r2SCAN+rVV10 run on t-HfO2 (110) slab in vacuum (P42/nmc, 6 cation layers), planes indexed in a 3.6 × 3.6 × 5.2 Å lattice, strained by +1.5% along both in-plane axes, bare surfaces, constrained to retain its symmetry (remark: the same calculation in HSE06 missed its lab check; keeps its phase only while its symmetry is held; the k-mesh can miss a band edge) finished: ionization energy from the bulk VBM averaged over both surfaces = 8.15 eV
r2SCAN+rVV10 run on slab model of the orthorhombic Pca21 ZrO2 (001) surface (free-standing, 6 cation layers), polar axis c, in-plane lattice relaxed, with areas as cut, with 1 × (OH⁻ added on the positive face and H⁺ added on the negative face) per 27 Å² cell (remark: not checked against measurements; sensitive to the arrangement of H; the k-mesh can miss a band edge) finished: ionization energy at the positive polar face = 6.41 eV, ionization potential of the negatively polarized surface = 6.40 eV, depth of the conduction band minimum below the vacuum level of the positive polar face = 2.74 eV, χ (P⁻ surface) = 2.73 eV, calculated energy band gap (counting any surface states) = 3.67 eV